When Zr2AlN (P63/mmc) is calculated with r²SCAN, the phonon-limited resistivity at room temperature along the most conductive direction (r2SCAN) is 22.32 micro-ohm cm, the ratio of the largest to the smallest principal resistivity calculated with r2SCAN is 1.33, the r2SCAN electron-phonon resistivity at 77 K in the Ziman approximation is 2.66 micro-ohm cm, the phonon-limited (1/ρ)(dρ/dT) at room temperature from r2SCAN is 0.401 % per K, the Drude relaxation time at room temperature (r2SCAN) is 12.1 fs and the r2SCAN plasma frequency is 4.08 eV.
We ran r²SCAN on Ti3W2NiCu3 (No. 107) and found that its phonon-limited resistivity at room temperature along the most conductive direction (r2SCAN) is 16.54 micro-ohm cm, its ratio of the largest to the smallest principal resistivity calculated with r2SCAN is 4.35, its r2SCAN electron-phonon resistivity at 77 K in the Ziman approximation is 3.14 micro-ohm cm, its phonon-limited (1/ρ)(dρ/dT) at room temperature from r2SCAN is 0.372 % per K, its Drude relaxation time at room temperature (r2SCAN) is 16.5 fs and its r2SCAN plasma frequency is 3.65 eV.
We ran r²SCAN on Ta10NbPd (No. 123) and found that its phonon-limited resistivity at room temperature along the most conductive direction (r2SCAN) is 21.09 micro-ohm cm, its ratio of the largest to the smallest principal resistivity calculated with r2SCAN is 2.05, its r2SCAN electron-phonon resistivity at 77 K in the Ziman approximation is 4.45 micro-ohm cm, its phonon-limited (1/ρ)(dρ/dT) at room temperature from r2SCAN is 0.353 % per K, its Drude relaxation time at room temperature (r2SCAN) is 6.4 fs and its r2SCAN plasma frequency is 5.47 eV.